Computed values

hexagonal As5Mo6P [P-62m, hexagonal] by PBEsol => lowest Γ-point phonon frequency excluding acoustic modes (imaginary reported as negative) 132.8 cm^-1
LaYPt2 [Amm2], +0.8% biaxial strain in the (001) plane by MACE-MPA-0 (machine-learned potential) => lowest Γ-point phonon frequency excluding acoustic modes (imaginary reported as negative) 62.11 cm^-1